Compound & Symmetry & Case & Method & Remark & Result \\
\hline
beta-gallium oxide & - & complex of Fe replacing Ga and Hf replacing Ga, charge +1, spin 5/2, on the Ga site with 6 O at a mean 2.00 Å and the Ga site with 6 O at a mean 2.00 Å, about C1 symmetry, nucleus: O with 2 Ga at 1.84 Å and 1 Fe at 1.96 Å, 1.96 Å from the atom with the most spin & r²SCAN on HSE06 geometries & - & quadrupole coupling eQVzz/h of ¹⁷O 5.68 MHz; net spin on the atom (in its Voronoi cell) 0.130 electrons \\
HfSiO4 & I41/amd & P on Si's site next to a vacancy of Hf, charge -1, atom: O with 1 O at 1.49 Å and 1 Si at 1.70 Å, 1.9 Å from the defect & r2SCAN & - & Bader charge of O (ground state) -0.78 e; change in the Bader charge of O (from the perfect crystal) 0.70 e \\
tetragonal pentamolybdenum trisilicide (Mo$_5$Si$_3$) & I4/mcm, no. 140 & W$_5$Si$_3$ prototype, [001] tensile loading, all other stresses zero & PBEsol & - & true tensile stress (at 1% tensile strain) 3.42 GPa; true tensile stress (at 2.5% tensile strain) 8.02 GPa; true tensile stress (at 5% tensile strain) 14.3 GPa; true tensile stress (at 7.5% tensile strain) 19.0 GPa \\
HF-dosed β-Si$_3$N$_4$(0001) with 6.0 nm⁻² NH$_2$ and 6.0 nm⁻² NH, at HF coverage 0.7 nm⁻² & - & 1.50 nm² surface cell & r²SCAN+rVV10 & - & mean Bader charge (added F bonded to 1 Si) -0.89 e; mean F-Si bond length (added F bonded to 1 Si) 1.612 Å \\
single Ge vacancy in the near-interface region of SiO$_2$ on (001)-oriented Ge & - & 2.0 Å into the Ge from interface 1, Ge coordination 4 & HISS & one site in one model; not converged with the cell's size; the same calculation in HSE06 missed its lab check & transition level above valence band of Ge (0/-2) 0.35 eV \\
a shorted capacitor of wurtzite ZnO (0001) between Zr(0001) electrodes & - & 8 cation planes thick, hcp Zr strained to fit the film, single domain, at the interface that the polarization points away from & r²SCAN+rVV10 & not checked against measurements; an interface reacted & distance from the film's outermost cations to the electrode's first plane 3.94 Å; buckling of the electrode's first plane 0.00 Å; Bader charge of the nearer half of the electrode 15.84 e/nm²; mean Bader charge of the film's outermost O -1.34 e; greatest height of the film's O beyond its outermost cations 3.09 Å \\
trigonal Ni$_2$Al$_3$ & P-3m1, no. 164 & D5₁₃, tension along [10-10] with the transverse and shear stresses relaxed to zero & PBEsol & - & true tensile stress (at 1% tensile strain) 2.18 GPa; true tensile stress (at 2.5% tensile strain) 5.13 GPa; true tensile stress (at 5% tensile strain) 9.30 GPa; true tensile stress (at 7.5% tensile strain) 12.7 GPa; true tensile stress (at 10% tensile strain) 15.2 GPa; true tensile stress (at 12.5% tensile strain) 17.1 GPa \\
amorphous In-Ga-Zn oxide (In:Ga:Zn = 4:2:3) & - & In atom (neighbours O at 2.09, 2.19, 2.20 and 2.30 Å; H at 1.76 Å; nearest metal Ga at 3.18 Å; 1.76 Å from the defect) at an O vacancy holding one H (charge -1; as H on metal; the missing O was bonded to 1 In, 1 Ga and 2 Zn; nearest metals Ga at 1.7 Å, Zn at 1.9 Å, Zn at 1.9 Å, In at 2.6 Å and Ga at 3.2 Å) & LAK ΔSCF on r²SCAN geometries & not checked against measurements; a learned potential made the glass; metals trap two of the electrons, and in HSE06 such forms are almost never as stable as charge +1; without the cell's charged background, about 0.2 eV higher per unit of positive charge & core-level In 3d binding-energy shift (relative to its element's mean in the defect-free film) 0.08 eV \\
bare (010) surface of NiSi (space group Pnma, b < a and b < c) & - & N atom (bonded to 2 C and Ta; N-C 1.45 Å, N-Ta 1.94 Å; one of 2 alike) of intact adsorbed Ta(NMe2)5, surface coverage 0.44 nm⁻² & r²SCAN+rVV10 & the thin slab distorts; the surface is metastable, as it has a lower form; at best metastable, as a reacted form is lower & height above the adsorbate-free surface's top heavy atom 4.1 Å \\
anatase titanium dioxide & I4$_1$/amd, no. 141 & Ni replacing Ti, charge +2, spin 1, about C2 symmetry, nucleus: O with 3 Ti at 1.91 to 2.00 Å, 2.72 Å from the atom with the most spin, mean of 2 alike & HSE06 & a lower, rearranged state exists & principal ¹⁷O hyperfine value (smallest in size) -0.74 MHz; principal ¹⁷O hyperfine value (middle in size) -0.82 MHz; principal ¹⁷O hyperfine value (largest in size) -10.1 MHz; core-polarization part of the isotropic ¹⁷O hyperfine coupling 2.52 MHz \\
zinc-blende gallium arsenide & - & complex of O replacing As and O replacing As, charge +2, C2v symmetry, local vibrational mode: the 4th highest of 6, shared by the defect's O and O & r2SCAN & - & share of the mode's kinetic energy (on the other of the defect's two O) 0.47; share of the mode's kinetic energy (on one of the defect's two O) 0.47; angle of the motion from a ⟨110⟩ direction (for the other of the defect's two O) 0 degrees \\
Si0.5Ge0.5(100)-(2×1), with one H on each dimer atom, then modified (added O: 3.3 per nm²) & - & recoil ejection of SiH from the surface, kick along the outward normal to the group SiH as a whole, which has 1 Si-Ge and 2 Si-O bonds to the surface and whose Si lies 1.36 Å below the highest atom, 1.22 nm² cell at 0 K & r²SCAN molecular dynamics & not checked against measurements & threshold recoil energy 15.2 eV; ratio of the threshold recoil energy to the frozen-atom removal energy 1.39 \\
gaseous Mo(CH3O)3Cl2 & - & - & ωB97X-D3(BJ) & - & dipole moment 3.12 D \\
interstitial H in amorphous In-W oxide (In:W = 14:1) & - & mean over samples & HSE06 & a learned potential made the glass; the activation energy is too high, to judge by measurements on In-Ga-Zn oxides & long-range migration barrier from the deepest site (charge +1) 1.32 eV \\
amorphous 4:1:1 indium-gallium-zinc oxide & - & Zn atom (bonded to 4 O; 3.93 Å from the defect) at interstitial H (charge +1; as a hydroxyl; nearest metals In at 2.5 Å, In at 2.5 Å, In at 2.8 Å, In at 3.0 Å and In at 3.3 Å) & r2SCAN & such values missed their lab check; a learned potential made the glass & quadrupole coupling C_Q of ⁶⁷Zn 24.4 MHz; field-gradient asymmetry η 0.76 \\
reactant complex of the gas-phase abstraction Ir(acac)(CO)2 + O → Ir(CH3C(O)CHC(CH2)O)(CO)2 + OH & - & triplet; acac: acetylacetonate & ωB97M-V//ωB97X-D3(BJ) & not checked against measurements & enthalpy at 298 K relative to the separated reactants -94.4 kJ/mol \\
zinc-blende InP & F-43m & As on In's site, charge +1, spin 1/2, about Td symmetry, nucleus: In with 4 P at 2.55 to 2.56 Å, 4.93 Å from the atom with the most spin, mean of 6 alike & HSE06 & the isotropic part lacks core polarization & isotropic ¹¹⁵In hyperfine coupling a 4.09 MHz; axial ¹¹⁵In hyperfine coupling b (A∥ = a + 2b) 0.12 MHz \\
ordered Hf$_{0.5}$Zr$_{0.5}$O$_2$ & Pc, no. 7 & complex of N replacing O and Sc replacing Hf, ordered phase of the alloy, minimum-energy defect configuration at each q & HSE06 & the supercell may bias an open shell's anisotropy; its two charges lie on unlike sites or axes; not checked against measurements & transition level above the valence band top at a hydrostatic volume change of -1.5% (+2/+1) 2.034 eV; transition level above the valence band top at a hydrostatic volume change of +1.5% (+2/+1) 2.008 eV; transition level above the valence band top at -2% biaxial strain in the (001) plane (+2/+1) 1.930 eV; transition level above the valence band top at -1% strain under uniaxial stress along [100] (+2/+1) 1.989 eV; transition level above the valence band top at +1% strain under uniaxial stress along [100] (+2/+1) 2.046 eV \\
5-atom Co cluster on the bare m-WO$_3$(001) surface & - & most stable configuration found, no reaction with the surface & r²SCAN+rVV10 & this method missed its lab check & binding energy per atom against free atoms (positive if bound) 3.62 eV; energy to split into adsorbed clusters of 3 and 2 atoms -0.45 eV \\
cubic trinickel silicide (Ni$_3$Si) & Pm-3m, no. 221 & Ar at a vacancy trap on the Si sublattice, nearest neighbors of Ar: 12 Ni & r²SCAN+rVV10 on rescaled r²SCAN geometries & not checked against measurements; the lowest interstitial has a host atom off its site, which may take a high barrier to reach; in the undisturbed crystal it would dissolve less, bind to vacancies more strongly and perhaps move faster; the small cell strains the interstitial, raising its energy & binding energy of interstitial Ar to the vacancy (positive if they attract, without zero-point energy) 6.80 eV; binding energy of interstitial Ar to the vacancy (positive if they attract, with zero-point energy from r2SCAN) 6.81 eV \\
h-boron nitride & P6$_3$/mmc, no. 194 & B vacancy defect, M$_{tot}$ = 2 μ_B at q = -1, M$_{tot}$ = 1 μ_B at q = -2 & HSE06 & such energies were too low in their lab check & vertical emission energy if radiative (electron capture at charge -1) 0.76 eV; vertical photoionization energy (electron release from charge -2) 3.03 eV; vertical emission energy if radiative (hole capture at charge -2) 2.51 eV; vertical photoionization energy (hole release from charge -1) 4.78 eV \\
t-HfO$_2$ (112) slab in vacuum (P42/nmc, 8 cation layers) & - & indexing cell 3.6 Å × 3.6 Å × 5.2 Å, HCl uptake of 1 per 36 Å² per side & r²SCAN+rVV10 & not checked against measurements; the bare film is only metastable; it may have no barrier to the lower form; only metastable & energy change from the bare film (per HCl taken up, negative if favorable) -2.949 eV \\
diamond-cubic germanium & - & substitutional W, at the measured lattice, charge 0, spin 1, about Td symmetry, nucleus: W with 4 Ge at 2.48 Å, part of the defect and with the most spin & DD-PBE0 on HSE06 geometries & - & net spin on the atom (in its Voronoi cell) 1.602 electrons \\
AlCl3 adsorbed on Al-terminated RuAl(100) precovered with 2.5 (EtCp) per nm² & - & 1.61 nm² cell & rev-vdW-DF2 & this method missed its lab check on clean surfaces; the search may have missed a lower arrangement of the layer; the clean surface's cell may differ in width & change in adsorption energy from the clean surface (positive if weaker) 0.80 eV \\